DFT results

At the r²SCAN+U shifted to the HSE06 gap level, W$_2$MnYO$_8$ (P$\bar{1}$, No. 2) shows a theoretical onset above band gap of 0.61 eV, an onset of direct absorption at 10 per μm of 4.01 eV, a direct absorption at 589 nm of 1.3 per μm and an efficiency of an ideal solar cell 0.5 μm thick by direct absorption of 17.1 %.

According to r²SCAN shifted to the HSE06 gap, ordered Mg$_{0.5}$Hg$_{0.5}$F$_3$ (R$\bar{3}$, No. 148) has a theoretical onset above band gap of 0.53 eV, an onset of direct absorption at 10 per μm of 3.08 eV, a direct absorption at 589 nm of 0.00 per μm and an efficiency of an ideal solar cell 0.5 μm thick by direct absorption of 4.1 %.

According to r²SCAN shifted to the HSE06 gap, RhKRbF$_6$ (P3m1, No. 156) has a theoretical onset above band gap of 0.09 eV, an onset of direct absorption at 10 per μm of 3.47 eV, a direct absorption at 589 nm of 0.00 per μm and an efficiency of an ideal solar cell 0.5 μm thick by direct absorption of 5.0 %.

According to r²SCAN+rVV10 shifted to the HSE06 gap, YCsTe$_4$ (P4/nbm, No. 125) has a theoretical onset above band gap of 1.27 eV, an onset of direct absorption at 10 per μm of 2.03 eV, a direct absorption at 589 nm of 11 per μm and an efficiency of an ideal solar cell 0.5 μm thick by direct absorption of 5.6 %.

At the r²SCAN shifted to the HSE06 gap level, RbCuF5 (P4/mmm) shows a theoretical onset above band gap of 0.15 eV, an onset of direct absorption at 10 per μm of 2.56 eV, a direct absorption at 589 nm of 0.00 per μm and an efficiency of an ideal solar cell 0.5 μm thick by direct absorption of 10.7 %.

At the r²SCAN+U shifted to the HSE06 gap level, CrZn$_2$F$_6$ (P2$_1$/c, No. 14) shows a theoretical onset above band gap of 0.39 eV, an onset of direct absorption at 10 per μm of 7.92 eV, a direct absorption at 589 nm of 0.00 per μm and an efficiency of an ideal solar cell 0.5 μm thick by direct absorption of 5.0 %.

According to r²SCAN+rVV10 shifted to the HSE06 gap, CdTlKBr$_6$ (P312, No. 149) has a theoretical onset above band gap of 0.14 eV, an onset of direct absorption at 10 per μm of 3.20 eV, a direct absorption at 589 nm of 0.00 per μm and an efficiency of an ideal solar cell 0.5 μm thick by direct absorption of 7.8 %.

According to r²SCAN+rVV10 shifted to the HSE06 gap, NpCuBa$_2$S$_5$ (Cmc2$_1$, No. 36) has a theoretical onset above band gap of 0.18 eV, an onset of direct absorption at 10 per μm of 0.91 eV, a direct absorption at 589 nm of 8.2 per μm and an efficiency of an ideal solar cell 0.5 μm thick by direct absorption of 17.3 %.

At the r²SCAN shifted to the HSE06 gap level, AgNaSe (Pnma, No. 62) shows a theoretical onset above band gap of 0.09 eV, an onset of direct absorption at 10 per μm of 2.38 eV, a direct absorption at 589 nm of 8.2 per μm and an efficiency of an ideal solar cell 0.5 μm thick by direct absorption of 24.5 %.

According to r²SCAN shifted to the HSE06 gap, PaYN$_2$Se (I4mm, No. 107) has a theoretical onset above band gap of 0.08 eV, an onset of direct absorption at 10 per μm of 3.01 eV, a direct absorption at 589 nm of 0.00 per μm and an efficiency of an ideal solar cell 0.5 μm thick by direct absorption of 8.9 %.

According to r²SCAN+rVV10 shifted to the HSE06 gap, ThCu$_2$Ba$_2$Se$_5$ (C2/m, No. 12) has a theoretical onset above band gap of 0.20 eV, an onset of direct absorption at 10 per μm of 3.02 eV, a direct absorption at 589 nm of 2.5 per μm and an efficiency of an ideal solar cell 0.5 μm thick by direct absorption of 23.3 %.

At the r²SCAN shifted to the HSE06 gap level, CuRbH$_2$F$_8$ (C2/m, No. 12) shows a theoretical onset above band gap of 0.20 eV, an onset of direct absorption at 10 per μm of 3.01 eV, a direct absorption at 589 nm of 0.00 per μm and an efficiency of an ideal solar cell 0.5 μm thick by direct absorption of 6.7 %.

According to r²SCAN shifted to the HSE06 gap, InF$_2$ (C2/c, No. 15) has a theoretical onset above band gap of 1.04 eV, an onset of direct absorption at 10 per μm of 3.99 eV, a direct absorption at 589 nm of 0.079 per μm and an efficiency of an ideal solar cell 0.5 μm thick by direct absorption of 6.6 %.

At the r²SCAN+rVV10 shifted to the HSE06 gap level, Ge5Te4S (Imm2) shows a theoretical onset above band gap of 0.28 eV, an onset of direct absorption at 10 per μm of 1.11 eV, a direct absorption at 589 nm of 110 per μm and an efficiency of an ideal solar cell 0.5 μm thick by direct absorption of 14.6 %.

According to r²SCAN+rVV10 shifted to the HSE06 gap, Rb2PbSnCl6 (P21/c) has a theoretical onset above band gap of 0.13 eV, an onset of direct absorption at 10 per μm of 3.43 eV, a direct absorption at 589 nm of 0.00 per μm and an efficiency of an ideal solar cell 0.5 μm thick by direct absorption of 7.7 %.

At the r²SCAN+rVV10 shifted to the HSE06 gap level, C$_{36}$H$_{34}$O$_2$ (P$\bar{1}$, No. 2) shows a theoretical onset above band gap of 0.08 eV, an onset of direct absorption at 10 per μm of 2.48 eV, a direct absorption at 589 nm of 0.00 per μm and an efficiency of an ideal solar cell 0.5 μm thick by direct absorption of 8.3 %.